[HSE06 + SOC] SbAsTe3 (C2/m), electrons: (PF/τ)_max (300 K) = 11 ×10¹⁰ W/(m K² s), (PF/τ)_max (600 K) = 32 ×10¹⁰ W/(m K² s), (PF/τ)_max (900 K) = 51 ×10¹⁰ W/(m K² s)